Relaxed structures from a DFT study of interstitial Si near the interface of Si4O5N2 on Si(001)

They can include metastable forms and reference structures, such as a clean host or a free molecule. Learned potentials proposed many of the starting structures, and made any amorphous part.

A periodic cell (H6N22O54Si155), relaxed in r2SCAN:
237
Lattice="11.5491 0 0 0 11.5491 0 -0.5436 -0.5228 28.8671" pbc="T T T"
O 10.904 7.272 0.159
O 0.39 11.301 0.274
O 3.304 11.274 0.303
Si 10.295 11.376 0.471
Si 2.198 3.529 0.64
Si 9.291 3.816 0.555
O 5.154 5.992 0.577
Si 4.57 7.501 0.638
Si 4.945 11.219 0.613
Si 5.202 3.257 0.812
Si 9.457 7.415 0.996
Si 2.27 7.547 0.999
Si 1.843 11.305 1.091
Si 9.543 1.74 1.765
O 5.553 8.037 1.823
Si 9.541 9.546 1.942
Si 5.471 5.205 2.024
Si 1.787 5.487 2.007
Si 5.48 1.422 2.11
Si 1.833 1.781 2.194
Si 9.365 5.48 2.216
Si 5.53 9.628 2.274
Si 1.812 9.383 2.358
Si 7.58 1.668 3.23
Si 11.338 1.79 3.347
Si 11.393 5.508 3.404
Si 7.383 5.562 3.408
Si 7.611 9.611 3.377
Si 3.643 5.516 3.488
Si 11.33 9.408 3.488
Si 3.687 1.675 3.599
Si 3.681 9.523 3.721
Si 7.492 3.589 4.698
Si 7.493 7.567 4.69
Si 11.356 11.403 4.75
Si 11.357 3.616 4.787
Si 11.345 7.452 4.783
Si 7.578 11.441 4.801
Si 3.689 3.63 4.884
Si 3.69 7.469 4.855
Si 3.635 11.406 5.032
Si 9.418 3.627 6.112
Si 9.404 7.488 6.116
Si 1.706 3.578 6.158
Si 5.642 3.6 6.176
Si 1.72 7.476 6.156
Si 5.634 7.502 6.164
Si 1.656 11.384 6.226
Si 5.652 11.379 6.204
Si 9.478 11.406 6.168
Si 1.671 5.514 7.465
Si 5.64 5.551 7.5
Si 9.431 5.552 7.473
Si 1.695 9.425 7.504
Si 5.611 9.43 7.529
Si 9.452 9.446 7.482
Si 1.723 1.719 7.597
Si 5.624 1.713 7.583
Si 9.453 1.747 7.56
Si 3.614 5.431 8.746
Si 3.636 9.399 8.836
Si 3.685 1.652 8.915
Si 7.532 1.718 8.943
Si 11.366 1.748 8.946
Si 7.557 5.542 8.866
Si 11.341 5.587 8.893
Si 7.545 9.466 8.875
Si 11.356 9.458 8.891
Si 3.558 7.36 10.024
Si 7.627 7.505 10.141
Si 3.672 3.592 10.239
Si -0.178 7.554 10.25
Si -0.155 -0.183 10.307
Si 7.511 3.65 10.274
Si -0.18 3.671 10.281
Si 3.681 11.258 10.318
Si 7.563 11.346 10.331
Si 5.569 7.34 11.17
Si 1.766 3.64 11.626
Si 9.433 3.641 11.61
Si 5.579 3.689 11.634
Si 1.768 7.517 11.609
Si 9.462 7.596 11.622
Si 1.774 -0.181 11.696
Si 9.489 -0.158 11.693
Si 5.622 -0.076 11.689
Si 4.515 9.189 11.99
Si 9.482 5.614 12.84
Si 5.526 5.721 12.816
Si 1.75 5.58 12.949
Si 1.733 1.756 13.062
Si 5.557 1.805 13.078
Si 9.447 1.771 13.06
Si 1.937 9.444 13.052
Si 9.5 9.496 13.078
Si 5.676 10.057 13.7
Si 7.507 5.832 14.016
Si -0.212 5.458 14.253
Si 3.688 5.769 14.298
Si 7.498 1.766 14.409
Si -0.078 9.434 14.381
Si -0.188 1.72 14.455
Si 3.64 1.878 14.469
Si 7.738 9.699 14.667
Si 3.63 9.653 14.781
Si 7.332 3.919 15.286
Si -0.112 7.392 15.527
Si 7.545 7.573 15.606
Si 3.607 3.898 15.744
Si -0.209 -0.232 15.819
Si -0.259 3.638 15.844
Si 3.739 7.545 15.921
Si 3.615 0.083 15.99
Si 7.66 0.07 16.143
Si 9.072 3.899 16.76
Si 5.629 4.493 16.807
Si 9.504 7.112 16.783
Si 5.789 6.845 16.964
Si 1.68 6.921 16.956
Si 1.616 0.34 17.123
Si 1.7 4.417 17.094
H 1.396 1.816 17.157
Si 5.565 0.027 17.349
N 9.308 5.462 17.425
Si 9.686 0.023 17.524
O 8.304 2.817 17.805
O 1.355 7.895 18.25
O 5.364 10.166 18.232
O 6.043 4.006 18.358
N 9.773 7.673 18.423
N 5.657 1.401 18.473
O 6.292 7.013 18.52
O 9.484 10.285 18.498
O 10.267 1.172 18.574
Si 6.906 2.655 18.64
O 1.995 3.746 18.576
Si 9.712 6.044 18.958
Si 1.833 0.004 19.421
Si 9.386 8.973 19.436
O 11.148 5.487 19.467
N 3.556 -0.058 19.638
O 3.41 8.712 19.571
Si 4.424 9.984 19.571
Si 1.802 8.422 19.707
Si 4.541 1.365 19.825
Si 7.144 7.092 19.9
N 1.05 1.544 20.035
N 7.799 8.697 20.03
Si 10.875 1.37 20.085
O 7.407 2.366 20.144
Si 1.933 3.088 20.067
N 8.491 5.95 20.129
N 1.185 10.034 20.091
N 3.494 2.572 20.606
O 1.355 7.149 20.7
O 7.557 -0.269 20.827
Si 0.45 5.746 20.831
O 10.367 9.055 20.78
O 5.408 9.738 20.83
O 10.601 0.033 20.946
O 10.137 2.549 20.921
H 6.147 6.856 20.945
O 1.34 4.35 20.998
Si 7.013 9.775 21.087
Si -0.114 10.225 21.207
Si 7.047 1.217 21.259
N 5.368 1.187 21.375
Si 9.014 5.669 21.737
N 10.747 5.888 22.034
H 2.897 0.559 22.105
Si 3.88 1.644 22.103
O 8.61 4.188 22.247
Si 9.243 2.706 22.288
O 7.992 1.681 22.485
O 8.103 6.726 22.556
O 7.309 9.294 22.621
O 0.522 10.384 22.698
Si 7.226 7.834 23.323
O 5.64 7.433 23.361
O 10.178 2.467 23.573
O 3.947 2.067 23.676
H 1.245 4.712 23.735
Si 10.962 6.162 23.724
O 10.811 7.744 24.078
Si 1 10.901 24.183
H 7.07 4.386 24.313
N 0.86 5.452 24.307
O 3.221 8.087 24.33
O 2.511 -0.063 24.372
O 9.645 5.536 24.456
O 0.054 0.57 24.651
Si 4.701 7.505 24.678
Si 3.576 1.039 24.927
Si 10.474 1.677 24.948
N 7.832 7.747 24.923
N 0.875 9.491 25.14
N 7.105 4.947 25.153
Si 8.379 6.082 25.312
Si 10.904 8.757 25.346
O 4.907 0.262 25.422
O 4.594 6.015 25.354
O 9.784 9.917 25.403
Si 2.193 8.501 25.539
O 9.19 0.922 25.586
N 5.373 8.603 25.818
O 10.972 2.795 25.987
Si 1.348 5.545 25.962
Si 7.052 8.82 26.038
N 7.264 10.54 26.012
O 3.018 1.94 26.147
Si 5.727 5.133 26.149
O 1.801 7.076 26.208
Si 8.891 11.009 26.218
O 2.478 4.468 26.395
Si 5.928 -0.096 26.649
O 10.866 7.92 26.726
O 2.959 9.373 26.65
N 5.094 3.66 26.779
N 8.864 6.146 26.937
Si 3.4 3.281 27.012
N 0.003 5.257 27.005
Si 4.45 9.083 27.169
O 6.489 1.282 27.293
Si -0.396 3.62 27.353
O 6.285 6.022 27.4
Si 10.451 6.508 27.421
O 7.444 8.369 27.556
O 9.226 10.986 27.807
Si 6.08 2.74 27.91
Si 7.616 6.779 27.941
N 5.104 10.516 27.875
O 0.733 2.822 28.177
O 4.364 7.865 28.211
O 9.907 3.604 28.348
O 7.442 3.433 28.441
H 1.207 7.27 28.512
N 3.195 2.971 28.725

A periodic cell (H6N22O54Si155, charge +1, net moment 1 μB), relaxed in r2SCAN:
237
Lattice="11.5491 0 0 0 11.5491 0 -0.5436 -0.5228 28.8671" pbc="T T T"
O 10.907 7.28 0.163
O 0.391 11.318 0.282
O 3.303 11.294 0.31
Si 10.296 11.391 0.473
Si 2.196 3.538 0.64
Si 9.292 3.827 0.557
O 5.15 6.003 0.58
Si 4.569 7.513 0.64
Si 4.945 11.23 0.61
Si 5.2 3.264 0.812
Si 9.459 7.426 0.994
Si 2.268 7.562 0.996
Si 1.842 11.322 1.097
Si 9.547 1.756 1.774
O 5.543 8.045 1.836
Si 9.543 9.558 1.941
Si 5.469 5.214 2.023
Si 1.785 5.502 2.005
Si 5.48 1.432 2.115
Si 1.831 1.797 2.204
Si 9.367 5.494 2.217
Si 5.528 9.639 2.272
Si 1.812 9.396 2.359
Si 7.579 1.685 3.232
Si 11.338 1.815 3.364
Si 11.394 5.528 3.406
Si 7.382 5.579 3.404
Si 7.611 9.625 3.371
Si 3.641 5.532 3.486
Si 11.329 9.426 3.489
Si 3.688 1.692 3.603
Si 3.68 9.54 3.721
Si 7.492 3.61 4.698
Si 7.492 7.584 4.686
Si 11.356 3.647 4.805
Si 11.343 7.471 4.785
Si 11.353 11.419 4.754
Si 7.576 11.455 4.797
Si 3.688 3.65 4.886
Si 3.688 7.485 4.852
Si 3.632 11.422 5.032
Si 9.408 3.658 6.123
Si 9.399 7.506 6.115
Si 1.714 3.611 6.173
Si 5.642 3.625 6.175
Si 1.721 7.496 6.157
Si 5.631 7.521 6.159
Si 1.654 11.402 6.228
Si 5.65 11.396 6.198
Si 9.471 11.421 6.169
Si 1.68 5.551 7.489
Si 5.644 5.575 7.503
Si 9.416 5.585 7.492
Si 1.686 9.442 7.506
Si 5.612 9.449 7.524
Si 9.443 9.46 7.483
Si 1.714 1.74 7.595
Si 5.629 1.734 7.572
Si 9.449 1.767 7.553
Si 3.637 5.467 8.769
Si 3.636 9.427 8.829
Si 3.686 1.702 8.893
Si 7.531 1.743 8.935
Si 11.358 1.765 8.942
Si 7.537 5.58 8.895
Si 11.335 5.6 8.896
Si 7.535 9.48 8.879
Si 11.346 9.471 8.89
Si 3.566 7.406 10.067
Si 3.669 3.617 10.247
Si 7.583 7.546 10.192
Si 11.352 7.564 10.244
Si -0.175 -0.169 10.297
Si 7.563 -0.181 10.315
Si -0.185 3.681 10.282
Si 7.516 3.667 10.271
Si 3.656 11.314 10.291
Si 5.552 7.416 11.318
Si 1.76 3.644 11.625
Si 9.431 3.645 11.612
Si 5.585 3.695 11.62
Si 1.734 7.511 11.617
Si 9.454 7.599 11.63
Si 1.748 -0.162 11.69
Si 5.621 -0.059 11.671
Si 9.479 -0.147 11.693
Si 4.267 9.29 11.895
Si 9.477 5.613 12.843
Si 5.514 5.696 12.853
Si 1.741 5.571 12.959
Si 1.862 9.447 13.05
Si 1.73 1.762 13.066
Si 5.558 1.819 13.073
Si 9.447 1.774 13.062
Si 9.494 9.5 13.071
Si 5.718 9.97 13.57
Si 7.508 5.815 14.029
Si -0.221 5.445 14.258
Si 3.672 5.721 14.314
Si 7.499 1.756 14.407
Si -0.114 9.423 14.41
Si -0.188 1.716 14.459
Si 3.645 1.856 14.461
Si 3.655 9.554 14.695
Si 7.742 9.683 14.671
Si 7.329 3.902 15.294
Si -0.118 7.372 15.535
Si 7.538 7.556 15.613
Si -0.193 -0.232 15.823
Si 3.604 3.858 15.761
Si 3.685 0.009 15.92
Si -0.265 3.626 15.851
Si 3.739 7.496 15.919
Si 7.666 0.062 16.138
Si 9.07 3.883 16.765
Si 5.626 4.471 16.816
Si 9.501 7.096 16.795
Si 5.79 6.823 16.976
Si 1.674 6.903 16.962
Si 1.685 0.252 17.093
H 1.583 1.745 17.088
Si 1.696 4.396 17.098
Si 5.585 -0.003 17.352
N 9.302 5.446 17.428
Si 9.7 0 17.524
O 8.301 2.789 17.792
O 1.359 7.882 18.246
O 5.368 10.138 18.225
O 6.044 3.983 18.36
N 9.775 7.656 18.426
N 5.656 1.378 18.46
O 6.291 6.995 18.526
O 9.484 10.262 18.487
O 10.272 1.157 18.561
Si 6.906 2.631 18.637
O 1.991 3.723 18.571
Si 9.711 6.026 18.967
Si 1.845 -0.024 19.415
Si 9.389 8.957 19.441
O 11.149 5.468 19.465
N 3.565 -0.08 19.63
O 3.415 8.69 19.564
Si 4.43 9.96 19.571
Si 1.806 8.401 19.71
Si 4.545 1.345 19.825
Si 7.144 7.076 19.91
N 1.056 1.515 20.006
N 7.801 8.682 20.028
Si 10.879 1.351 20.077
O 7.412 2.342 20.135
Si 1.935 3.064 20.063
N 8.49 5.934 20.133
N 1.19 10.015 20.086
N 3.496 2.551 20.598
O 1.36 7.125 20.693
O 7.561 -0.285 20.817
Si 0.45 5.724 20.834
O 10.374 9.041 20.778
O 5.414 9.72 20.827
O 10.602 0.013 20.93
O 10.147 2.532 20.913
H 6.143 6.844 20.949
O 1.337 4.323 20.992
Si 7.019 9.761 21.089
Si -0.108 10.211 21.208
Si 7.055 1.2 21.259
N 5.375 1.174 21.37
Si 9.015 5.657 21.745
N 10.75 5.878 22.035
H 2.906 0.543 22.102
Si 3.887 1.631 22.103
O 8.615 4.171 22.241
Si 9.254 2.692 22.284
O 8.005 1.663 22.478
O 8.101 6.716 22.555
O 7.318 9.286 22.62
O 0.53 10.385 22.693
Si 7.228 7.827 23.328
O 5.641 7.434 23.363
O 10.19 2.461 23.568
O 3.952 2.061 23.672
Si 10.964 6.162 23.727
H 1.226 4.69 23.754
O 10.811 7.745 24.076
Si 1.006 10.899 24.184
H 7.074 4.377 24.325
N 0.863 5.455 24.309
O 3.223 8.091 24.332
O 2.517 -0.065 24.372
O 9.644 5.535 24.454
O 0.06 0.568 24.651
Si 4.703 7.508 24.681
Si 3.58 1.039 24.928
Si 10.482 1.676 24.948
N 7.836 7.746 24.926
N 0.877 9.49 25.139
N 7.107 4.947 25.159
Si 8.381 6.08 25.316
Si 10.905 8.758 25.346
O 4.913 0.266 25.424
O 4.596 6.02 25.359
O 9.787 9.918 25.409
Si 2.196 8.502 25.541
O 9.196 0.924 25.584
N 5.376 8.609 25.82
O 10.978 2.797 25.985
Si 1.35 5.547 25.965
Si 7.056 8.824 26.039
N 7.268 10.545 26.015
O 3.021 1.943 26.146
Si 5.728 5.138 26.153
O 1.804 7.077 26.212
Si 8.895 11.014 26.22
O 2.477 4.47 26.398
Si 5.933 -0.09 26.651
O 10.869 7.92 26.725
O 2.96 9.376 26.655
N 5.095 3.664 26.783
N 8.866 6.147 26.942
Si 3.401 3.283 27.011
N 0.006 5.259 27.011
Si 4.453 9.091 27.168
O 6.495 1.288 27.298
Si -0.396 3.622 27.352
O 6.285 6.027 27.406
Si 10.454 6.51 27.423
O 7.448 8.373 27.558
O 9.227 11 27.811
Si 6.082 2.745 27.911
Si 7.618 6.784 27.941
N 5.104 10.526 27.877
O 0.728 2.822 28.184
O 4.373 7.878 28.219
O 9.904 3.606 28.345
O 7.437 3.442 28.454
H 1.203 7.289 28.511
N 3.193 2.976 28.727

A periodic cell (H6N22O54Si155, charge +1, net moment 1 μB), relaxed in r2SCAN:
237
Lattice="11.5491 0 0 0 11.5491 0 -0.5436 -0.5228 28.8671" pbc="T T T"
O 10.918 7.291 0.161
O 0.403 11.346 0.292
O 3.311 11.322 0.321
Si 10.309 11.415 0.484
Si 2.199 3.556 0.646
Si 9.302 3.842 0.552
O 5.149 6.022 0.582
Si 4.575 7.534 0.644
Si 4.953 11.25 0.614
Si 5.197 3.278 0.813
Si 9.472 7.445 0.995
Si 2.274 7.587 1
Si 1.852 11.349 1.11
Si 9.569 1.788 1.79
O 5.548 8.064 1.843
Si 9.558 9.578 1.946
Si 5.474 5.231 2.021
Si 1.796 5.526 2.009
Si 5.491 1.453 2.124
Si 1.841 1.824 2.223
Si 9.385 5.51 2.213
Si 5.538 9.659 2.274
Si 1.821 9.419 2.368
Si 7.593 1.722 3.235
Si 11.354 1.858 3.394
Si 7.394 5.597 3.392
Si 11.406 5.555 3.411
Si 7.622 9.649 3.372
Si 3.652 5.556 3.491
Si 11.341 9.452 3.501
Si 3.702 1.721 3.617
Si 3.692 9.564 3.727
Si 7.496 3.645 4.708
Si 7.513 7.599 4.676
Si 7.6 -0.061 4.79
Si 11.376 3.7 4.842
Si 11.352 7.493 4.795
Si 11.36 11.447 4.766
Si 3.699 3.682 4.901
Si 3.702 7.509 4.857
Si 3.645 11.444 5.04
Si 9.407 3.699 6.138
Si 5.656 7.529 6.149
Si 9.408 7.528 6.123
Si 1.665 -0.105 6.232
Si 5.675 -0.103 6.185
Si 9.48 -0.111 6.181
Si 1.743 3.679 6.218
Si 5.646 3.668 6.195
Si 1.735 7.517 6.164
Si 9.443 1.796 7.547
Si 5.657 5.616 7.536
Si 9.409 5.622 7.52
Si 1.72 9.472 7.494
Si 5.738 9.479 7.468
Si 9.466 9.473 7.493
Si 1.709 1.783 7.599
Si 5.633 1.768 7.581
Si 1.734 5.62 7.563
Si 3.747 9.493 8.739
Si 3.672 1.768 8.892
Si 7.537 1.763 8.936
Si 11.345 1.8 8.938
Si 3.695 5.61 8.885
Si 7.533 5.625 8.941
Si 11.341 5.612 8.906
Si -0.157 9.486 8.927
Si 7.58 9.488 8.914
Si 7.524 -0.154 10.312
Si 3.699 -0.142 10.295
Si 11.335 -0.115 10.312
Si -0.187 3.696 10.298
Si 3.692 3.673 10.264
Si 7.522 3.682 10.274
Si 11.348 7.546 10.275
Si 3.699 7.568 10.265
Si 7.532 7.576 10.273
Si 2.105 9.488 10.525
Si 9.43 3.643 11.626
Si 1.769 3.652 11.622
Si 5.602 3.688 11.632
Si 9.447 7.6 11.645
Si 5.603 7.668 11.632
Si 5.585 -0.157 11.687
Si 9.435 -0.145 11.699
Si 1.707 -0.031 11.746
Si 1.706 7.419 11.715
Si 9.474 5.607 12.857
Si 5.537 5.693 12.856
Si 5.567 1.772 13.03
Si 9.436 1.769 13.073
Si 1.752 5.487 13.058
Si 1.818 9.459 13.101
Si 5.621 9.528 13.128
Si 9.439 9.496 13.079
Si 1.748 1.851 13.158
Si 7.512 5.777 14.062
Si -0.244 5.42 14.293
Si 3.716 5.664 14.344
Si 7.478 1.731 14.405
Si -0.168 9.418 14.409
Si -0.21 1.716 14.483
Si 3.702 1.825 14.481
Si 3.729 9.462 14.55
Si 7.559 9.632 14.536
Si 7.322 3.864 15.311
Si -0.126 7.362 15.543
Si 7.528 7.553 15.605
Si -0.183 -0.243 15.828
Si 3.735 -0.099 15.843
Si 3.625 3.811 15.793
Si -0.279 3.611 15.886
Si 3.732 7.473 15.896
Si 7.622 -0.009 16.077
Si 9.056 3.862 16.78
Si 5.631 4.453 16.84
Si 9.482 7.089 16.795
Si 1.679 6.883 16.95
Si 1.745 0.172 17.048
H 1.723 1.671 17.04
Si 5.784 6.806 16.971
Si 1.701 4.375 17.094
Si 5.584 -0.041 17.339
N 9.279 5.436 17.427
Si 9.68 -0.04 17.497
O 8.298 2.757 17.8
O 1.364 7.855 18.239
O 5.365 10.108 18.225
N 5.65 1.347 18.449
O 6.05 3.961 18.381
N 9.774 7.638 18.428
O 10.251 1.119 18.538
O 6.282 6.985 18.524
O 9.463 10.234 18.474
Si 6.901 2.598 18.638
O 1.986 3.705 18.568
Si 9.702 6.01 18.965
Si 1.845 -0.056 19.387
Si 9.383 8.937 19.441
O 11.137 5.442 19.462
N 3.562 -0.107 19.627
O 3.413 8.663 19.569
Si 4.428 9.934 19.571
Si 1.805 8.374 19.704
Si 4.54 1.317 19.817
Si 7.135 7.058 19.908
Si 10.867 1.322 20.05
N 1.046 1.484 19.966
N 7.796 8.661 20.03
O 7.406 2.314 20.136
Si 1.924 3.035 20.052
N 8.483 5.92 20.134
N 1.184 9.989 20.07
N 3.486 2.522 20.588
O 1.356 7.097 20.686
O 7.557 -0.306 20.818
Si 0.443 5.698 20.829
O 10.37 9.023 20.776
O 5.41 9.699 20.83
O 10.598 -0.009 20.916
O 10.142 2.504 20.896
H 6.136 6.825 20.95
O 1.323 4.291 20.986
Si 7.015 9.741 21.089
Si -0.106 10.194 21.198
Si 7.05 1.178 21.262
N 5.368 1.153 21.366
Si 9.011 5.641 21.744
N 10.746 5.866 22.034
H 2.899 0.525 22.102
Si 3.88 1.613 22.096
O 8.618 4.152 22.233
Si 9.255 2.672 22.272
O 8.006 1.644 22.477
O 8.097 6.696 22.562
O 7.321 9.273 22.621
O 0.539 10.376 22.681
Si 7.231 7.816 23.329
O 5.643 7.429 23.369
O 10.194 2.452 23.557
O 3.948 2.054 23.662
H 1.236 4.705 23.749
Si 10.962 6.162 23.723
O 10.805 7.747 24.07
Si 1.014 10.893 24.173
H 7.076 4.377 24.337
N 0.865 5.463 24.308
O 3.229 8.097 24.336
O 2.524 -0.071 24.375
O 9.647 5.534 24.46
O 0.066 0.561 24.635
Si 4.707 7.515 24.687
Si 3.584 1.039 24.925
Si 10.496 1.676 24.939
N 7.839 7.748 24.928
N 0.881 9.487 25.132
N 7.109 4.952 25.168
Si 8.385 6.084 25.321
Si 10.907 8.759 25.341
O 4.922 0.275 25.422
O 4.598 6.03 25.373
O 9.792 9.921 25.419
Si 2.2 8.505 25.545
O 9.213 0.932 25.593
N 5.382 8.622 25.821
O 11.01 2.796 25.971
Si 1.353 5.552 25.963
Si 7.063 8.834 26.038
N 7.278 10.556 26.02
O 3.029 1.946 26.144
Si 5.732 5.147 26.163
O 1.813 7.08 26.216
Si 8.905 11.023 26.229
O 2.478 4.47 26.393
Si 5.941 -0.077 26.651
O 10.878 7.92 26.72
O 2.961 9.382 26.659
N 5.097 3.673 26.789
N 8.871 6.154 26.946
Si 3.404 3.288 27.01
N 0.01 5.261 27.009
Si 4.458 9.106 27.169
O 6.502 1.301 27.3
Si -0.391 3.622 27.342
O 6.292 6.036 27.415
Si 10.46 6.514 27.422
O 7.455 8.384 27.558
O 9.235 11.016 27.823
Si 6.082 2.755 27.917
Si 7.625 6.796 27.944
N 5.107 10.543 27.878
O 0.719 2.831 28.201
O 4.385 7.897 28.224
O 9.888 3.599 28.308
O 7.428 3.455 28.477
H 1.207 7.314 28.516
N 3.191 2.987 28.727

A periodic cell (H6N22O54Si155, charge +2), relaxed in r2SCAN:
237
Lattice="11.5491 0 0 0 11.5491 0 -0.5436 -0.5228 28.8671" pbc="T T T"
O 10.915 7.29 0.165
O 0.4 11.344 0.293
O 3.31 11.322 0.321
Si 10.306 11.413 0.48
Si 2.2 3.553 0.642
Si 9.299 3.843 0.56
O 5.153 6.02 0.585
Si 4.576 7.532 0.643
Si 4.953 11.248 0.608
Si 5.202 3.277 0.811
Si 9.467 7.445 0.99
Si 2.274 7.585 0.992
Si 1.85 11.346 1.105
Si 9.564 1.782 1.792
O 5.54 8.06 1.851
Si 9.554 9.576 1.942
Si 5.474 5.23 2.022
Si 1.792 5.526 2.002
Si 5.49 1.45 2.121
Si 1.84 1.821 2.218
Si 9.377 5.517 2.219
Si 5.535 9.658 2.271
Si 1.82 9.415 2.36
Si 7.588 1.712 3.239
Si 11.354 1.85 3.39
Si 7.388 5.604 3.402
Si 11.405 5.559 3.406
Si 7.62 9.648 3.368
Si 3.647 5.559 3.485
Si 11.339 9.45 3.492
Si 3.7 1.718 3.61
Si 3.688 9.565 3.722
Si 7.505 3.642 4.702
Si 7.501 7.61 4.685
Si 7.586 -0.072 4.797
Si 11.371 3.699 4.827
Si 11.354 7.497 4.792
Si 11.363 11.44 4.763
Si 3.698 3.682 4.889
Si 3.698 7.511 4.852
Si 3.641 11.444 5.034
Si 9.414 3.696 6.138
Si 9.407 7.526 6.117
Si 9.478 -0.109 6.173
Si 1.738 3.675 6.196
Si 5.652 3.667 6.174
Si 1.738 7.528 6.164
Si 5.639 7.551 6.162
Si 1.669 11.429 6.234
Si 5.658 11.422 6.197
Si 9.454 1.791 7.548
Si 1.718 5.615 7.54
Si 5.671 5.615 7.513
Si 9.417 5.623 7.517
Si 1.687 9.468 7.519
Si 5.64 9.478 7.531
Si 9.445 9.475 7.482
Si 1.697 1.782 7.579
Si 5.65 1.769 7.557
Si 3.68 1.83 8.833
Si 3.696 5.546 8.825
Si 3.653 9.489 8.835
Si 7.541 1.769 8.928
Si 11.356 1.787 8.944
Si 7.537 5.618 8.931
Si 11.346 5.617 8.909
Si 7.551 9.489 8.894
Si 11.345 9.482 8.891
Si 3.654 -0.078 10.229
Si 3.657 7.497 10.192
Si 7.562 7.577 10.25
Si 11.353 7.579 10.246
Si 7.551 -0.158 10.294
Si 11.35 -0.16 10.286
Si -0.184 3.694 10.29
Si 3.682 3.674 10.272
Si 7.527 3.682 10.271
Si 9.435 3.644 11.619
Si 1.76 3.656 11.628
Si 5.604 3.679 11.621
Si 5.63 7.613 11.608
Si 9.464 7.599 11.64
Si 3.715 9.48 11.643
Si 1.718 -0.129 11.692
Si 5.609 -0.121 11.662
Si 9.458 -0.145 11.696
Si 1.707 7.519 11.654
Si 9.476 5.608 12.848
Si 5.524 5.668 12.877
Si 1.749 5.563 12.989
Si 1.743 1.78 13.088
Si 5.561 1.78 13.051
Si 9.443 1.769 13.065
Si 1.735 9.46 13.129
Si 9.442 9.496 13.071
Si 5.681 9.521 13.169
Si 7.516 5.78 14.051
Si -0.228 5.432 14.264
Si 3.683 5.671 14.333
Si 7.49 1.727 14.401
Si -0.192 1.711 14.459
Si 3.669 1.818 14.462
Si -0.223 9.418 14.471
Si 3.708 9.457 14.584
Si 7.623 9.64 14.595
Si 7.321 3.866 15.298
Si -0.132 7.347 15.552
Si 7.526 7.538 15.611
Si -0.188 -0.22 15.841
Si 3.736 -0.085 15.848
Si 3.604 3.811 15.775
Si -0.269 3.612 15.857
Si 3.728 7.455 15.91
Si 7.633 0.01 16.1
Si 9.061 3.855 16.769
Si 5.621 4.443 16.822
Si 9.481 7.073 16.805
H 1.731 1.663 17.037
Si 5.784 6.797 16.979
Si 1.669 6.879 16.966
Si 1.744 0.163 17.062
Si 1.693 4.369 17.098
Si 5.585 -0.043 17.347
N 9.287 5.42 17.429
Si 9.686 -0.033 17.518
O 8.291 2.747 17.776
O 1.357 7.859 18.244
O 5.362 10.101 18.216
N 5.647 1.344 18.445
O 6.043 3.951 18.359
N 9.77 7.628 18.428
O 6.29 6.97 18.523
O 9.473 10.226 18.47
O 10.247 1.127 18.551
Si 6.9 2.594 18.63
O 1.982 3.691 18.563
Si 9.703 5.999 18.973
Si 1.847 -0.061 19.404
Si 9.384 8.93 19.445
O 11.142 5.439 19.462
N 3.565 -0.111 19.622
O 3.413 8.659 19.561
Si 4.428 9.929 19.57
Si 1.805 8.372 19.713
Si 4.54 1.315 19.82
Si 7.138 7.052 19.916
N 1.048 1.478 19.971
N 7.796 8.657 20.027
Si 10.87 1.323 20.066
O 7.412 2.311 20.123
Si 1.927 3.03 20.056
N 8.483 5.911 20.137
N 1.186 9.986 20.081
N 3.488 2.519 20.587
O 1.359 7.093 20.687
O 7.558 -0.308 20.806
Si 0.445 5.694 20.834
O 10.374 9.018 20.775
O 5.413 9.695 20.824
O 10.595 -0.015 20.917
O 10.149 2.507 20.905
H 6.131 6.821 20.949
O 1.326 4.287 20.982
Si 7.017 9.74 21.088
Si -0.108 10.19 21.208
Si 7.056 1.176 21.256
N 5.374 1.154 21.361
Si 9.012 5.639 21.751
N 10.748 5.863 22.035
H 2.91 0.518 22.099
Si 3.887 1.611 22.1
O 8.615 4.15 22.236
Si 9.257 2.673 22.281
O 8.01 1.641 22.471
O 8.096 6.701 22.555
O 7.324 9.274 22.618
O 0.535 10.379 22.688
Si 7.23 7.817 23.331
O 5.643 7.432 23.366
O 10.194 2.453 23.564
O 3.951 2.054 23.663
Si 10.964 6.16 23.727
H 1.22 4.683 23.763
O 10.809 7.745 24.072
Si 1.012 10.896 24.181
H 7.077 4.372 24.338
N 0.865 5.457 24.311
O 3.227 8.097 24.336
O 2.523 -0.069 24.373
O 9.645 5.533 24.455
O 0.066 0.565 24.645
Si 4.706 7.514 24.685
Si 3.584 1.038 24.927
Si 10.492 1.676 24.947
N 7.84 7.745 24.928
N 0.88 9.488 25.137
N 7.109 4.949 25.167
Si 8.385 6.08 25.32
Si 10.908 8.757 25.344
O 4.922 0.273 25.423
O 4.598 6.028 25.37
O 9.791 9.919 25.419
Si 2.199 8.505 25.545
O 9.207 0.93 25.592
N 5.381 8.618 25.82
O 10.994 2.798 25.982
Si 1.353 5.551 25.965
Si 7.063 8.832 26.038
N 7.276 10.553 26.019
O 3.029 1.945 26.145
Si 5.73 5.146 26.16
O 1.81 7.079 26.216
Si 8.903 11.021 26.226
O 2.479 4.47 26.398
Si 5.942 -0.078 26.649
O 10.875 7.919 26.723
O 2.961 9.378 26.662
N 5.098 3.671 26.789
N 8.87 6.149 26.947
Si 3.405 3.287 27.009
N 0.011 5.261 27.015
Si 4.459 9.104 27.167
O 6.503 1.298 27.302
Si -0.392 3.624 27.35
O 6.289 6.034 27.414
Si 10.459 6.513 27.423
O 7.455 8.382 27.558
O 9.231 11.015 27.822
Si 6.086 2.753 27.913
Si 7.622 6.793 27.94
N 5.107 10.541 27.878
O 0.724 2.826 28.197
O 4.391 7.9 28.23
O 9.901 3.606 28.337
O 7.433 3.453 28.475
H 1.205 7.315 28.509
N 3.195 2.985 28.729
